gas-phase oxidative addition of CH₃OH to Ru(CH₂CHCH₂)₂ to form RuH(CH₂CHCH₂)₂(CH₃O) by transition-state theory with Eckart tunneling on r²SCAN-D4//ωB97X-D3(BJ) (remark: the same calculation in ωB97M-V missed its lab check on rates; may be far slower at low pressure) -> log10 of the rate constant in cm³ molecule⁻¹ s⁻¹ (100 °C, high-pressure limit) -15.1, log10 of the rate constant in cm³ molecule⁻¹ s⁻¹ (200 °C, high-pressure limit) -15.0, log10 of the rate constant in cm³ molecule⁻¹ s⁻¹ (300 °C, high-pressure limit) -14.9, log10 of the rate constant in cm³ molecule⁻¹ s⁻¹ (400 °C, high-pressure limit) -14.8
the gas-phase addition MoO2Cl2 + SiCl(CH3)3 → MoO(Si(CH3)3(O))Cl3 by transition-state theory with Eckart tunneling on r²SCAN-D4//ωB97X-D3(BJ) (remark: not checked against measurements; may be far slower at low pressure) -> log10 of the rate constant in cm³ molecule⁻¹ s⁻¹ (100 °C, high-pressure limit) -27.1, log10 of the rate constant in cm³ molecule⁻¹ s⁻¹ (200 °C, high-pressure limit) -24.7, log10 of the rate constant in cm³ molecule⁻¹ s⁻¹ (300 °C, high-pressure limit) -23.1, log10 of the rate constant in cm³ molecule⁻¹ s⁻¹ (400 °C, high-pressure limit) -21.9
gas-phase proton-transfer reaction GaH₂F + H₂ → GaH₃ + HF by transition-state theory with Eckart tunneling on PW6B95-D3(BJ)//ωB97X-D3(BJ) (remark: the same calculation in ωB97M-V missed its lab check on rates) -> log10 of the rate constant in cm³ molecule⁻¹ s⁻¹ (100 °C, high-pressure limit) -26.3, log10 of the rate constant in cm³ molecule⁻¹ s⁻¹ (200 °C, high-pressure limit) -23.3, log10 of the rate constant in cm³ molecule⁻¹ s⁻¹ (300 °C, high-pressure limit) -21.3, log10 of the rate constant in cm³ molecule⁻¹ s⁻¹ (400 °C, high-pressure limit) -19.9
exchange reaction SiHCl₃(g) + In(CH₃)₃(g) → SiCl₃CH₃(g) + InH(CH₃)₂(g) by transition-state theory with Eckart tunneling on ωB97M-V//ωB97X-D3(BJ) (remark: not checked against measurements) -> log10 of the rate constant in cm³ molecule⁻¹ s⁻¹ (100 °C, high-pressure limit) -28.9, log10 of the rate constant in cm³ molecule⁻¹ s⁻¹ (200 °C, high-pressure limit) -26.1, log10 of the rate constant in cm³ molecule⁻¹ s⁻¹ (300 °C, high-pressure limit) -24.3, log10 of the rate constant in cm³ molecule⁻¹ s⁻¹ (400 °C, high-pressure limit) -23.0
CpNi(allyl) + SiCl₄ → CpNiCl + SiCl₃CH₂CHCH₂ exchange in the gas phase by transition-state theory with Eckart tunneling on PBE0-D3(BJ)//ωB97X-D3(BJ) (remark: not checked against measurements; needs a change of spin, so may be far slower; another path, which needs no crossing of spins, may set the rate) -> log10 of the rate constant in cm³ molecule⁻¹ s⁻¹ (100 °C, triplet path, high-pressure limit) -28.8, log10 of the rate constant in cm³ molecule⁻¹ s⁻¹ (200 °C, triplet path, high-pressure limit) -25.7, log10 of the rate constant in cm³ molecule⁻¹ s⁻¹ (300 °C, triplet path, high-pressure limit) -23.7, log10 of the rate constant in cm³ molecule⁻¹ s⁻¹ (400 °C, triplet path, high-pressure limit) -22.3
gas-phase proton-transfer reaction AlH(CH₃)₂ + PH₃ → Al(CH₃)₂(PH₂) + H₂ by transition-state theory with Eckart tunneling on PW6B95-D3(BJ)//ωB97X-D3(BJ) (remark: the same calculation in ωB97M-V missed its lab check on rates) -> log10 of the rate constant in cm³ molecule⁻¹ s⁻¹ (100 °C, high-pressure limit) -21.5, log10 of the rate constant in cm³ molecule⁻¹ s⁻¹ (200 °C, high-pressure limit) -19.9, log10 of the rate constant in cm³ molecule⁻¹ s⁻¹ (300 °C, high-pressure limit) -18.7, log10 of the rate constant in cm³ molecule⁻¹ s⁻¹ (400 °C, high-pressure limit) -17.9
insertion channel of the gas-phase SiF₂ + Sn(CH₃)₄ reaction leading to Sn(SiF₂CH₃)(CH₃)₃ by transition-state theory with Eckart tunneling on PW6B95-D3(BJ)//ωB97X-D3(BJ) (remark: the same calculation in ωB97M-V missed its lab check on rates; may be far slower at low pressure) -> log10 of the rate constant in cm³ molecule⁻¹ s⁻¹ (100 °C, high-pressure limit) -24.3, log10 of the rate constant in cm³ molecule⁻¹ s⁻¹ (200 °C, high-pressure limit) -22.2, log10 of the rate constant in cm³ molecule⁻¹ s⁻¹ (300 °C, high-pressure limit) -20.7, log10 of the rate constant in cm³ molecule⁻¹ s⁻¹ (400 °C, high-pressure limit) -19.7
gas-phase proton-transfer reaction WF₆ + PH₃ → W(PH₂)F₅ + HF by transition-state theory with Eckart tunneling on ωB97M-V//ωB97X-D3(BJ) (remark: this method missed its lab check on rates) -> log10 of the rate constant in cm³ molecule⁻¹ s⁻¹ (100 °C, high-pressure limit) -37.3, log10 of the rate constant in cm³ molecule⁻¹ s⁻¹ (200 °C, high-pressure limit) -32.2, log10 of the rate constant in cm³ molecule⁻¹ s⁻¹ (300 °C, high-pressure limit) -28.8, log10 of the rate constant in cm³ molecule⁻¹ s⁻¹ (400 °C, high-pressure limit) -26.4
gas-phase proton-transfer reaction Hf(OH)₂I₂ + H₂O → Hf(OH)₃I + HI by transition-state theory with Eckart tunneling on PW6B95-D3(BJ)//ωB97X-D3(BJ) (remark: the same calculation in ωB97M-V missed its lab check on rates) -> log10 of the rate constant in cm³ molecule⁻¹ s⁻¹ (100 °C, high-pressure limit) -17.1, log10 of the rate constant in cm³ molecule⁻¹ s⁻¹ (200 °C, high-pressure limit) -16.2, log10 of the rate constant in cm³ molecule⁻¹ s⁻¹ (300 °C, high-pressure limit) -15.7, log10 of the rate constant in cm³ molecule⁻¹ s⁻¹ (400 °C, high-pressure limit) -15.2
gas-phase proton-transfer reaction AlH(CH₃)(OH) + H₂O → AlH(OH)₂ + CH₄ by transition-state theory with Eckart tunneling on CCSD(T)//ωB97X-D3(BJ) (remark: the same calculation in ωB97M-V missed its lab check on rates; overstated, as the saddle lies below the reactants) -> log10 of the rate constant in cm³ molecule⁻¹ s⁻¹ (100 °C, high-pressure limit) -13.6, log10 of the rate constant in cm³ molecule⁻¹ s⁻¹ (200 °C, high-pressure limit) -13.6, log10 of the rate constant in cm³ molecule⁻¹ s⁻¹ (300 °C, high-pressure limit) -13.5, log10 of the rate constant in cm³ molecule⁻¹ s⁻¹ (400 °C, high-pressure limit) -13.4
gas-phase abstraction Rh(EtCp)(chd) + CH3 → Rh(cyclo[C(CH2CH2)CHCHCHCH])(chd) + CH4, chd: 1,3-cyclohexadiene by transition-state theory with Eckart tunneling on PBE0-D3(BJ)//ωB97X-D3(BJ) (remark: not checked against measurements) -> log10 of the rate constant in cm³ molecule⁻¹ s⁻¹ (100 °C, high-pressure limit) -18.5, log10 of the rate constant in cm³ molecule⁻¹ s⁻¹ (200 °C, high-pressure limit) -17.6, log10 of the rate constant in cm³ molecule⁻¹ s⁻¹ (300 °C, high-pressure limit) -16.9, log10 of the rate constant in cm³ molecule⁻¹ s⁻¹ (400 °C, high-pressure limit) -16.4
gas-phase protolysis Ru(MeCp)2 + HCl → Ru(MeCp)Cl + MeCpH, MeCpH: 1-methylcyclopentadiene by transition-state theory with Eckart tunneling on r²SCAN-D4//ωB97X-D3(BJ) (remark: the same calculation in ωB97M-V missed its lab check on rates) -> log10 of the rate constant in cm³ molecule⁻¹ s⁻¹ (100 °C, high-pressure limit) -31.0, log10 of the rate constant in cm³ molecule⁻¹ s⁻¹ (200 °C, high-pressure limit) -26.3, log10 of the rate constant in cm³ molecule⁻¹ s⁻¹ (300 °C, high-pressure limit) -23.9, log10 of the rate constant in cm³ molecule⁻¹ s⁻¹ (400 °C, high-pressure limit) -22.2
gas-phase oxidative addition of CH₃CH₂I to (acetylacetonato)(1,5-cyclooctadiene)rhodium, giving Rh(C₂H₅)(acac)(cod)I, acac: acetylacetonate, cod: 1,5-cyclooctadiene by transition-state theory with Eckart tunneling on r²SCAN-D4//ωB97X-D3(BJ) (remark: the same calculation in ωB97M-V missed its lab check on rates; may be far slower at low pressure; backside and radical paths weren't searched) -> log10 of the rate constant in cm³ molecule⁻¹ s⁻¹ (100 °C, high-pressure limit) -31.1, log10 of the rate constant in cm³ molecule⁻¹ s⁻¹ (200 °C, high-pressure limit) -27.8, log10 of the rate constant in cm³ molecule⁻¹ s⁻¹ (300 °C, high-pressure limit) -25.7, log10 of the rate constant in cm³ molecule⁻¹ s⁻¹ (400 °C, high-pressure limit) -24.1
silylation channel of the gas-phase W(CH₃)₆ + SiH₄ reaction leading to W(SiH₃)(CH₃)₅ + CH₄ by transition-state theory with Eckart tunneling on PW6B95-D3(BJ)//ωB97X-D3(BJ) (remark: not checked against measurements) -> log10 of the rate constant in cm³ molecule⁻¹ s⁻¹ (100 °C, high-pressure limit) -21.8, log10 of the rate constant in cm³ molecule⁻¹ s⁻¹ (200 °C, high-pressure limit) -20.3, log10 of the rate constant in cm³ molecule⁻¹ s⁻¹ (300 °C, high-pressure limit) -19.2, log10 of the rate constant in cm³ molecule⁻¹ s⁻¹ (400 °C, high-pressure limit) -18.4
the gas-phase protolysis MoOF4 + CH3CH(CH3)OH → MoO(CH3CH(CH3)O)F3 + HF by transition-state theory with Eckart tunneling on CCSD(T)//ωB97X-D3(BJ) (remark: the same calculation in ωB97M-V missed its lab check on rates; its basis overbinds saddles with such heavy atoms, so the barrier is probably too low) -> log10 of the rate constant in cm³ molecule⁻¹ s⁻¹ (100 °C, high-pressure limit) -14.2, log10 of the rate constant in cm³ molecule⁻¹ s⁻¹ (200 °C, high-pressure limit) -14.4, log10 of the rate constant in cm³ molecule⁻¹ s⁻¹ (300 °C, high-pressure limit) -14.5, log10 of the rate constant in cm³ molecule⁻¹ s⁻¹ (400 °C, high-pressure limit) -14.5
exchange reaction InCl₃(g) + SiH(CH₃)₃(g) → InHCl₂(g) + SiCl(CH₃)₃(g) by transition-state theory with Eckart tunneling on r²SCAN-D4//ωB97X-D3(BJ) (remark: not checked against measurements) -> log10 of the rate constant in cm³ molecule⁻¹ s⁻¹ (100 °C, high-pressure limit) -20.6, log10 of the rate constant in cm³ molecule⁻¹ s⁻¹ (200 °C, high-pressure limit) -19.3, log10 of the rate constant in cm³ molecule⁻¹ s⁻¹ (300 °C, high-pressure limit) -18.5, log10 of the rate constant in cm³ molecule⁻¹ s⁻¹ (400 °C, high-pressure limit) -17.9
gas-phase reaction WO₂Cl₂ + (CH₃)₂NNH₂ → WO₂(CH₃N(CH₃)NH)Cl + HCl by transition-state theory with Eckart tunneling on PBE0-D3(BJ)//ωB97X-D3(BJ) (remark: the same calculation in ωB97M-V missed its lab check on rates) -> log10 of the rate constant in cm³ molecule⁻¹ s⁻¹ (100 °C, high-pressure limit) -16.3, log10 of the rate constant in cm³ molecule⁻¹ s⁻¹ (200 °C, high-pressure limit) -16.1, log10 of the rate constant in cm³ molecule⁻¹ s⁻¹ (300 °C, high-pressure limit) -16.0, log10 of the rate constant in cm³ molecule⁻¹ s⁻¹ (400 °C, high-pressure limit) -15.9
gas-phase proton-transfer reaction Sn(CH₃)₄ + CH₃CH₂OH → Sn(CH₃CH₂O)(CH₃)₃ + CH₄ by transition-state theory with Eckart tunneling on ωB97M-V//ωB97X-D3(BJ) (remark: this method missed its lab check on rates) -> log10 of the rate constant in cm³ molecule⁻¹ s⁻¹ (100 °C, high-pressure limit) -32.6, log10 of the rate constant in cm³ molecule⁻¹ s⁻¹ (200 °C, high-pressure limit) -28.7, log10 of the rate constant in cm³ molecule⁻¹ s⁻¹ (300 °C, high-pressure limit) -26.2, log10 of the rate constant in cm³ molecule⁻¹ s⁻¹ (400 °C, high-pressure limit) -24.3
gas-phase oxidative addition of NH₃ to Mo(CH₂CHCHCH₂)₂ to form MoH(CH₂CHCHCH₂)₂(NH₂) by transition-state theory with Eckart tunneling on r²SCAN-D4//ωB97X-D3(BJ) (remark: the same calculation in ωB97M-V missed its lab check on rates; needs a change of spin, so may be far slower; another path, which needs no crossing of spins, may set the rate; may be far slower at low pressure) -> log10 of the rate constant in cm³ molecule⁻¹ s⁻¹ (100 °C, singlet path, high-pressure limit) -15.9, log10 of the rate constant in cm³ molecule⁻¹ s⁻¹ (200 °C, singlet path, high-pressure limit) -15.8, log10 of the rate constant in cm³ molecule⁻¹ s⁻¹ (300 °C, singlet path, high-pressure limit) -15.6, log10 of the rate constant in cm³ molecule⁻¹ s⁻¹ (400 °C, singlet path, high-pressure limit) -15.5
the gas-phase ligand exchange Ir(acac)(cod) + Al(CH3)3 → Ir(CH3)(cod) + Al(acac)(CH3)2, acac: acetylacetonate, cod: 1,5-cyclooctadiene by transition-state theory with Eckart tunneling on PBE0-D3(BJ)//ωB97X-D3(BJ) (remark: not checked against measurements; a lower saddle may exist; overstated, as the saddle lies below the reactants; the pair may be trapped as a complex) -> log10 of the rate constant in cm³ molecule⁻¹ s⁻¹ (100 °C, high-pressure limit) -10.1, log10 of the rate constant in cm³ molecule⁻¹ s⁻¹ (200 °C, high-pressure limit) -11.3, log10 of the rate constant in cm³ molecule⁻¹ s⁻¹ (300 °C, high-pressure limit) -12.0, log10 of the rate constant in cm³ molecule⁻¹ s⁻¹ (400 °C, high-pressure limit) -12.5
the gas-phase ligand exchange Ni(Me-amd)2 + SiH2Cl2 → Ni(Me-amd)Cl + SiH2ClN(C(CH3)(NCH3))(CH3), Me-amd: N,N'-dimethylacetamidinate by transition-state theory with Eckart tunneling on PBE0-D3(BJ)//ωB97X-D3(BJ) (remark: not checked against measurements; spin-contaminated; part of the path wasn't followed, so the barrier may be higher; needs a change of spin, so may be far slower; overstated, as the saddle lies below the reactants) -> log10 of the rate constant in cm³ molecule⁻¹ s⁻¹ (100 °C, singlet path, high-pressure limit) -11.8, log10 of the rate constant in cm³ molecule⁻¹ s⁻¹ (200 °C, singlet path, high-pressure limit) -12.6, log10 of the rate constant in cm³ molecule⁻¹ s⁻¹ (300 °C, singlet path, high-pressure limit) -13.0, log10 of the rate constant in cm³ molecule⁻¹ s⁻¹ (400 °C, singlet path, high-pressure limit) -13.3
exchange reaction SiHBr₃(g) + SiH₄(g) → SiH₂Br₂(g) + SiH₃Br(g) by transition-state theory with Eckart tunneling on ωB97M-V//ωB97X-D3(BJ) (remark: not checked against measurements) -> log10 of the rate constant in cm³ molecule⁻¹ s⁻¹ (100 °C, high-pressure limit) -39.1, log10 of the rate constant in cm³ molecule⁻¹ s⁻¹ (200 °C, high-pressure limit) -33.5, log10 of the rate constant in cm³ molecule⁻¹ s⁻¹ (300 °C, high-pressure limit) -29.9, log10 of the rate constant in cm³ molecule⁻¹ s⁻¹ (400 °C, high-pressure limit) -27.3
protolytic cleavage of a ligand from HfF₄ by CH₃CH(CH₃)OH yielding Hf(CH₃CH(CH₃)O)F₃ and HF in the gas phase by transition-state theory with Eckart tunneling on PBE0-D3(BJ)//ωB97X-D3(BJ) (remark: the same calculation in ωB97M-V missed its lab check on rates; overstated, as the saddle lies below the reactants) -> log10 of the rate constant in cm³ molecule⁻¹ s⁻¹ (100 °C, high-pressure limit) -13.6, log10 of the rate constant in cm³ molecule⁻¹ s⁻¹ (200 °C, high-pressure limit) -13.8, log10 of the rate constant in cm³ molecule⁻¹ s⁻¹ (300 °C, high-pressure limit) -14.0, log10 of the rate constant in cm³ molecule⁻¹ s⁻¹ (400 °C, high-pressure limit) -14.2
gas-phase proton-transfer reaction YCl₃ + HCOOH → Y(HCOO)Cl₂ + HCl by transition-state theory with Eckart tunneling on r²SCAN-D4//ωB97X-D3(BJ) (remark: the same calculation in ωB97M-V missed its lab check on rates; in ωB97M-V at 300 °C it's limited by collisions, so only an upper bound; overstated, as the saddle lies below the reactants) -> log10 of the rate constant in cm³ molecule⁻¹ s⁻¹ (100 °C, high-pressure limit) -9.4, log10 of the rate constant in cm³ molecule⁻¹ s⁻¹ (200 °C, high-pressure limit) -9.4, log10 of the rate constant in cm³ molecule⁻¹ s⁻¹ (300 °C, high-pressure limit) -9.3, log10 of the rate constant in cm³ molecule⁻¹ s⁻¹ (400 °C, high-pressure limit) -9.3
gas-phase proton-transfer reaction Al(C₂H₅)₂(OH) + H₂O → Al(C₂H₅)(OH)₂ + C₂H₆ by transition-state theory with Eckart tunneling on r²SCAN-D4//ωB97X-D3(BJ) (remark: the same calculation in ωB97M-V missed its lab check on rates; overstated, as the saddle lies below the reactants) -> log10 of the rate constant in cm³ molecule⁻¹ s⁻¹ (100 °C, high-pressure limit) -10.2, log10 of the rate constant in cm³ molecule⁻¹ s⁻¹ (200 °C, high-pressure limit) -10.9, log10 of the rate constant in cm³ molecule⁻¹ s⁻¹ (300 °C, high-pressure limit) -11.3, log10 of the rate constant in cm³ molecule⁻¹ s⁻¹ (400 °C, high-pressure limit) -11.6
the gas-phase oxidative addition RhH(CO)3 + H2S → RhH2(SH)(CO)3 by transition-state theory with Eckart tunneling on r²SCAN-D4//ωB97X-D3(BJ) (remark: the same calculation in ωB97M-V missed its lab check on rates; may be far slower at low pressure) -> log10 of the rate constant in cm³ molecule⁻¹ s⁻¹ (100 °C, high-pressure limit) -16.2, log10 of the rate constant in cm³ molecule⁻¹ s⁻¹ (200 °C, high-pressure limit) -15.6, log10 of the rate constant in cm³ molecule⁻¹ s⁻¹ (300 °C, high-pressure limit) -15.2, log10 of the rate constant in cm³ molecule⁻¹ s⁻¹ (400 °C, high-pressure limit) -14.9
gas-phase proton-transfer reaction SnCl₂ + HBr → SnBrCl + HCl by transition-state theory with Eckart tunneling on PW6B95-D3(BJ)//ωB97X-D3(BJ) (remark: the same calculation in ωB97M-V missed its lab check on rates; overstated, as the saddle lies below the reactants) -> log10 of the rate constant in cm³ molecule⁻¹ s⁻¹ (100 °C, high-pressure limit) -11.1, log10 of the rate constant in cm³ molecule⁻¹ s⁻¹ (200 °C, high-pressure limit) -11.5, log10 of the rate constant in cm³ molecule⁻¹ s⁻¹ (300 °C, high-pressure limit) -11.7, log10 of the rate constant in cm³ molecule⁻¹ s⁻¹ (400 °C, high-pressure limit) -11.9
gas-phase abstraction Sc(Me-amd)Cp2 + H → Sc(CH3NC(CH3)NCH2)Cp2 + H2, Me-amd: N,N'-dimethylacetamidinate by transition-state theory with Eckart tunneling on PBE0-D3(BJ)//ωB97X-D3(BJ) (remark: not checked against measurements) -> log10 of the rate constant in cm³ molecule⁻¹ s⁻¹ (100 °C, high-pressure limit) -11.0, log10 of the rate constant in cm³ molecule⁻¹ s⁻¹ (200 °C, high-pressure limit) -11.0, log10 of the rate constant in cm³ molecule⁻¹ s⁻¹ (300 °C, high-pressure limit) -11.0, log10 of the rate constant in cm³ molecule⁻¹ s⁻¹ (400 °C, high-pressure limit) -11.0
gas-phase reaction Si(OCH3)3(CH2CH2CH3) + Si(OH)(OSiH3)3 → Si(OH)(OCH3)2(CH2CH2CH3) + Si(OCH3)(OSiH3)3, second reactant: a molecular model of a lone silanol; surface modeled: silica by transition-state theory with Eckart tunneling on r²SCAN-D4//ωB97X-D3(BJ) (remark: not checked against measurements; one step's saddle wasn't found in DFT) -> log10 of the rate constant in cm³ molecule⁻¹ s⁻¹ (100 °C, high-pressure limit) -28.5, log10 of the rate constant in cm³ molecule⁻¹ s⁻¹ (200 °C, high-pressure limit) -26.5, log10 of the rate constant in cm³ molecule⁻¹ s⁻¹ (300 °C, high-pressure limit) -25.2, log10 of the rate constant in cm³ molecule⁻¹ s⁻¹ (400 °C, high-pressure limit) -24.2
gas-phase protolysis Ru(Me-amd)2(CO)2 + CH3CH(CH3)OH → Ru(CH3CH(CH3)O)(Me-amd)(CO)2 + HMe-amd, HMe-amd: N,N'-dimethylacetamidine, Me-amd: N,N'-dimethylacetamidinate by transition-state theory with Eckart tunneling on ωB97M-V//ωB97X-D3(BJ) (remark: this method missed its lab check on rates) -> log10 of the rate constant in cm³ molecule⁻¹ s⁻¹ (100 °C, high-pressure limit) -24.7, log10 of the rate constant in cm³ molecule⁻¹ s⁻¹ (200 °C, high-pressure limit) -21.2, log10 of the rate constant in cm³ molecule⁻¹ s⁻¹ (300 °C, high-pressure limit) -19.6, log10 of the rate constant in cm³ molecule⁻¹ s⁻¹ (400 °C, high-pressure limit) -19.0
the gas-phase silylation Ir(EtCp)(CO)2 + SiH4 → Ir(SiH3)(CO)2 + EtCpH, EtCpH: 1-ethylcyclopentadiene by transition-state theory with Eckart tunneling on PW6B95-D3(BJ)//ωB97X-D3(BJ) (remark: not checked against measurements) -> log10 of the rate constant in cm³ molecule⁻¹ s⁻¹ (100 °C, high-pressure limit) -32.4, log10 of the rate constant in cm³ molecule⁻¹ s⁻¹ (200 °C, high-pressure limit) -28.5, log10 of the rate constant in cm³ molecule⁻¹ s⁻¹ (300 °C, high-pressure limit) -25.8, log10 of the rate constant in cm³ molecule⁻¹ s⁻¹ (400 °C, high-pressure limit) -24.0
the gas-phase insertion RuCl2(CO)3 + SiF2 → Ru(SiClF2)Cl(CO)3 by transition-state theory with Eckart tunneling on PBE0-D3(BJ)//ωB97X-D3(BJ) (ωB97X-V for some structures) (remark: the same calculation in ωB97M-V missed its lab check on rates; in ωB97M-V at 300 °C it's limited by collisions, so only an upper bound; part of the path wasn't followed, so the barrier may be higher; overstated, as the saddle lies below the reactants; may be far slower at low pressure) -> log10 of the rate constant in cm³ molecule⁻¹ s⁻¹ (100 °C, high-pressure limit) -9.5, log10 of the rate constant in cm³ molecule⁻¹ s⁻¹ (200 °C, high-pressure limit) -9.5, log10 of the rate constant in cm³ molecule⁻¹ s⁻¹ (300 °C, high-pressure limit) -9.4, log10 of the rate constant in cm³ molecule⁻¹ s⁻¹ (400 °C, high-pressure limit) -9.4